[DFT-HSE06] double perovskite NaBa2O6I(110) surface, d_slab = 11.7 Å: computed direct band gap = 4.084 eV
[HISS] BiAs3Se6 (P21/m): average electron effective mass = 0.18 m_0